Simulation summary

otherwise H-covered 4H-SiC(000-1) with bilayer steps, reaction Si2H6(g) → SiH3* + SiH3* (dissociative adsorption; SiH3 goes to the C atom and SiH3 to the Si atom) at an atom of a step's edge and a top atom bonded to it (bare Si and bare C), 2.62 nm² cell; ωB97M-V//r²SCAN+rVV10 (remark: r2SCAN+rVV10 missed its lab check on barriers; other bonds change too; the product isn't quite the equation's); reverse barrier 1.18 eV
3-atom gold nucleus on the clean distorted cubic TaN(100) surface, lowest heaped or upright form; PBEsol (remark: a soft, vacancy-free slab, unlike the real crystal); shortest Au-Au distance within the cluster 2.63 Å; shortest distance to a surface Ta atom 2.58 Å; net Bader charge on the cluster -1.11 e; net Hirshfeld spin moment on the cluster 0.0 μB; adhesion energy against the free cluster frozen in this shape (positive if bound) 4.83 eV
Si44N62H26 model of a-SiN:H with 20% hydrogen content, reaction Si-N + HF → Si-F + H-N of one molecule with one Si-N bond, at one 1.8 Å bond picked as typical, with the attacked Si bonded to 4 N, and the leaving N to 3 Si at angles of 113° and 140° to the bond; transition-state theory on r²SCAN+rVV10 (remark: not checked against measurements; the glass is a bond-switching model; may be several orders of magnitude too high; the attacked bond doesn't fully break; a higher saddle may lie on the way; no tunnelling or back reaction); log10 of the rate constant in s⁻¹ (once the molecule is beside the bond, 25 °C) -8.0; log10 of the rate per bond in s⁻¹ (in equilibrium with the gas at 1 bar, 25 °C) -11.3
cation-deficient wurtzite Al0.75Sc0.25N with 2.08% of cation sites vacant to compensate Si on 6.25% of cation sites, (0001) film at 0% biaxial strain, one quasi-random Al32Sc12Si3N48 cell; LDA (remark: not checked against measurements); longitudinal sound speed along c at open circuit 8.98 km/s
H-passivated Ge(100)-2×1 surface made up of H–Ge–Ge–H dimers, band of the N-C stretch of CH2 bonded to C and N (mixed with the N-C stretch of CH3 bonded to N; skeletal bend at Hf bonded to Ge and three N; one mode per cell) at the reacting site after the step Ge-H* + Hf(NEtMe)4 → Ge-Hf(NEtMe)3* + HNEtMe, 1.3 nm² cell; rev-vdW-DF2 (remark: not checked against measurements; the product may have lower forms); infrared intensity (per cell, field normal to the surface) 12 km/mol
Ge on Sn's site in free-standing monolayer 1T-SnSe2; dielectric-dependent range-separated hybrid r²SCAN (remark: such values missed their lab check); transition level above valence band (+2/0) 0.49 eV; transition level below conduction band (+2/0) 1.87 eV; transition level relative to the vacuum level (+2/0) -6.55 eV
Ru(cod) adsorbed on Ru(0001), cod: 1,5-cyclooctadiene; rev-vdW-DF2; shortest bond from adsorbate Ru to surface Ru 2.39 Å; longest Ru-C bond length within the adsorbate 2.19 Å; longest C-C bond length within the adsorbate 1.55 Å
β-Si3N4 (P63/m), B on Si's site next to interstitial H, charge -1, spin 1/2, about C1 symmetry, nucleus: N with 3 Si at 1.73 to 1.76 Å, 2.46 Å from the atom with the most spin; r²SCAN on HSE06 geometries (remark: this charge is never the stable one; in a test radical the isotropic part was over 25% off the all-electron value); isotropic ¹⁴N hyperfine coupling a 5.82 MHz; axial ¹⁴N hyperfine coupling b (A∥ = a + 2b) 2.75 MHz
amorphous Ga2O3, O atom (bonded to 3 Ga at 1.87 to 1.88 Å), defect-free, quenched sample 2; r2SCAN (remark: such values missed their lab check; a learned potential made the glass); quadrupole coupling C_Q of ¹⁷O 5.65 MHz; field-gradient asymmetry η 0.14
reaction of [TiO(OH)4]²⁻ with C2H4O3 in water to give [TiO(C2H2O3)(OH)2]²⁻ plus 2 H2O, ligand, in any protonation state: glycolate; ωB97M-V/SMD//B3LYP-D4 with no outer waters (remark: not checked against measurements, and ωB97M-V/SMD's mean absolute error on binding constants is 8.1 log units); log10 of the equilibrium constant at 25 °C 15.6; standard Gibbs energy of reaction at 25 °C -89.2 kJ/mol
amorphous Al2O3 with a surface fluorine density of 7.2 nm⁻², surface Al atom (bonded to F and 4 O, and to N of the adsorbate; 1.7 Å below the adsorbate-free surface's top heavy atom) beside intact adsorbed NH3, coverage 0.90 per nm²; r²SCAN on r²SCAN+rVV10 geometries (remark: one small patch, and a learned potential made the glass; the surface is metastable, as it has a lower form; a bond of the surface opens); Bader charge of Al (ground state) 2.52 e; Bader charge of Al (with the core hole, counting its charge) 2.95 e
the aqueous cleavage of the Ga-P bond of GaCl2(H2O)-PH2 (a cluster model of GaP) by acid hydrolysis with H3O⁺, 3 further explicit waters, etchant at 1 mol/L, hydrolysis; r²SCAN-D4/SMD//B3LYP-D4 (remark: this method missed its lab check; the change with temperature is unreliable; the metal has fewer neighbors than in many solids, so may react far more easily than its film; the metal may hold too few waters; ωB97M-V's barriers on metals are below measured ones); log10 of the Eyring rate per bond in s⁻¹ (80 °C, 1 mol/L of etchant) 4.8; log10 of the Eyring rate per bond in s⁻¹ (160 °C, 1 mol/L of etchant) 4.3